silver chloride (AgCl) [R3m], (11-20) face, film thickness 4.2 Å / DFT (PBEsol) / IP 5.95 eV; vs experiment: AgCl (Fm-3m): ionisation energy 6 eV (photoemission threshold)
InGa2AlP4 [P3m1], (11-20) face, film thickness 5.9 Å / DFT (PBEsol) / electron affinity (EA) 4.58 eV
Ba2ZnO2Cl2 [C2/m] / HISS / theoretical largest eigenvalue gap in the neighborhood of the Fermi level 6.304 eV / theoretical energy separation between the highest filled and lowest empty states 6.304 eV
Mg4CdGeS4Te2 [Cm] / r2SCAN meta-GGA / atomic volume 21.3 Å³ per atom